DFT results

At the optB88-vdW level, the (001) surface of Ti2NbPd8 [C2/m] (18.0 Å film) (remark: doubtful: it includes the strain energy of another functional's geometry) shows a surface energy of 2.01 J/m2.
According to HSE06, Mg2YAg [F-43m] (remark: doubtful: it includes the strain energy of another functional's geometry) has an energy of formation of -0.20 eV/atom.
At the PBEsol+U level, Zn2SnGeN4 [Pmn21] shows a computed widest gap near the Fermi level of 0.885 eV and a computed gap between filled and empty levels of 0.885 eV.
At the PBEsol+DMFT level, a neutral vacant Co site (VCo) in CoPt2Ni2 [R3m] (supercell of 35 atoms) shows a largest lasting moment of a d shell in the paramagnet of 1.514 μB and a largest instantaneous moment of a d shell of 1.865 μB.
According to PBEsol, a substitutional Zn impurity at the Pd site (ZnPd) (next to 7 Ge and 1 Pd) in Pd3Ge4 [R-3m] (substitution level 1/12) has a substitution energy of 1.17 eV.
According to r2SCAN, a neutral vacant Br site (VBr) (site 2 of 4) in a sheet of triniobium octabromide (Nb3Br8) (supercell of 33 atoms) has a density of states within about 0.4 eV of the Fermi level of 0.309 states/eV per atom.
At the PBEsol level, BaPt2In [P63/mmc] (remark: without LO-TO splitting) shows a top optical phonon of 189 cm-1.
At the r2SCAN level, Cs2CaZn2SeS3 [Cm] shows an energy of formation of -1.47 eV/atom.
According to HSE06, a substitutional P impurity at the Ni site (PNi) in rhombohedral LaNiO3 (substitution level 1/8) has a density of states within about 0.4 eV of the Fermi level of 0.001 states/eV per atom, a net spin moment of the cell of 9 μB and a largest spin moment on one atom of 1.642 μB.
According to LDA, the (110) surface of CoNi2Cu [P4/mmm] (5.2 Å film) has a net moment of 0.75 μB/atom.
At the PBEsol level, Hg substituting for Al in SrTiPt2Al [I-4m2] (1 in 5) shows a density of states within about 0.4 eV of the Fermi level of 0.889 states/eV per atom.
At the r2SCAN level, a substitutional Sn impurity at the In site (SnIn) in MnAu5In [P4/mmm] (substitution level 1/4) shows a density of states within about 0.4 eV of the Fermi level of 0.368 states/eV per atom, a spin polarisation near the Fermi level of -17.15 %, a net spin moment of the cell of 18.38 μB and a largest spin moment on one atom of 4.466 μB.